DFT results

tetragonal germanium(IV) oxide, substitutional Os impurity at the Ge site, charge 0, spin 1, about D2h symmetry, nucleus: Os with 6 O at 1.95 to 1.97 Å, part of the defect and with the most spin / DFT-HSE06 (remark: transition-metal guests' couplings missed their lab check; much of the isotropic part may be the PAW potential's error; the PAW potential made test molecules' isotropic parts too large; the orbital term is left out, and may be large; the isotropic part lacks core polarization; in a test radical the isotropic part was over 25% off the all-electron value) / smallest-magnitude principal value of the ¹⁸⁹Os hyperfine tensor: -278 MHz / osmium-189 hyperfine tensor eigenvalue with the second-largest absolute value: -408 MHz / ¹⁸⁹Os A-tensor principal component (largest in magnitude): -410 MHz
added Ag atom in a-Si₃N₄, charge state +2, EF at midgap, averaged over the lowest-energy site of each cell / DFT-r2SCAN (remark: not checked against measurements; a learned potential made the glass; charge or spin leaves the guest in some cells; the guest binds to a flaw of the glass in some cells) / solution energy with respect to elemental bulk Ag: 3.68 eV / E_sol vs. isolated Ag atom: 0.81 eV
bare (0001) surface of α-Al₂O₃, reaction Si2Cl6 → SiCl3* + SiCl3* (dissociative adsorption; SiCl3 = trichlorosilyl), slab model with a 1.37 nm² lateral cell / r2SCAN+rVV10 / ΔZPE_ads before reaction: 0.02 eV / zero-point vibrational contribution to the energy of reaction, with the separated reactants as the zero of energy and the product as the final state: 0.00 eV
polar o-phase (Pca21) ZrO₂ (111) layer between two grounded Pd (111) contacts, single-domain film of 6 cation layers, sharp interfaces, fcc Pd electrodes strained to the film lattice, P relative to cubic fluorite / RPBE on r2SCAN+rVV10 geometries (remark: the same calculation in r2SCAN+rVV10 missed its lab check; includes any change in the interface's bonding) / electron barrier with polarization pointing away from the electrode minus that with it pointing toward the electrode: 0.15 eV